We ran HSE06 on a Ga atom (bonded to 4 O at 1.77 to 1.93 Å; 5.9 Å from the defect's centre; 2.2 Å into the amorphous InGaZnO4 from the interface) at C on O's site with added H (charge +3; 0.3 Å into the amorphous InGaZnO4 from the interface) in a stack of a-Al2O3/a-InGaZnO4 stack (remark: one small model of the interface; includes a wider rearrangement of the stack; atoms move off their sites; a lower structure may be missing) and found that its IAO partial charge on Ga in the ground state is 0.99 e.
We ran HSE06 on a Ga atom (bonded to 6 O at 1.94 to 2.08 Å; 7.0 Å into the β-Ga2O3 from the interface) in a stack of β-Ga2O3(-201) capped with amorphous Al2O3 (remark: one small model of the interface; the glass has partly ordered) and found that its IAO partial charge on Ga in the ground state is 1.12 e.
When a Ga atom (bonded to 4 N at 1.94 to 1.97 Å; 3.0 Å from the defect's centre; 5.9 Å into the GaN from the interface at the Ga face (0001) of GaN) at interstitial H (charge +1; 4.7 Å into the GaN from the interface at the Ga face (0001) of GaN) in a stack of SiO2/GaN structure with polar interfaces is calculated with HSE06 (remark: one small model of the interface), the IAO partial charge on Ga in the ground state is 0.86 e.
We ran HSE06 on a Ga atom (bonded to 1 O at 1.99 Å and 3 As at 2.45 to 2.63 Å; 0.7 Å into the GaAs from the interface) in a stack of HfO2 on (110) GaAs (remark: one small model of the interface) and found that its IAO partial charge on Ga in the ground state is 0.33 e.
When a Ga atom (bonded to 3 O at 1.75 to 1.83 Å and 1 F at 1.92 Å; bonded to the added F; 1.1 Å into the amorphous InGa3Zn2O8 from the interface) at an O vacancy with added F (charge +1; 0.8 Å into the amorphous InGa3Zn2O8 from the interface) in a stack of a-HfO2/a-InGa3Zn2O8 stack is calculated with HSE06 (remark: one small model of the interface; includes a wider rearrangement of the stack), the IAO partial charge on Ga in the ground state is 1.10 e.
We ran HSE06 on a Ga atom (bonded to 3 N at 1.94 to 2.09 Å and 1 Ga at 2.67 Å; 1.8 Å from the defect's centre; 0.7 Å into the GaN from the interface at the Ga face (0001) of GaN) at an N vacancy (charge -1; 1.4 Å into the GaN from the interface at the Ga face (0001) of GaN) in a stack of Si3N4/GaN structure with polar interfaces (remark: one small model of the interface) and found that its IAO partial charge on Ga in the ground state is 0.53 e.
When a Ga atom (bonded to 6 O at 1.93 to 2.18 Å; 5.4 Å into the β-Ga2O3 from the interface) in a stack of amorphous SiO2 on β-Ga2O3(010) is calculated with HSE06 (remark: one small model of the interface), the IAO partial charge on Ga in the ground state is 1.13 e.